Calculated properties

compound; space group; functional; reflectivity at 450 nm [%]; reflectivity at 550 nm [%]; reflectivity at 633 nm [%]; reflectivity at 650 nm [%]
Zr3Zn2; C2/m; r2SCAN meta-GGA; 55; 55; 55; 55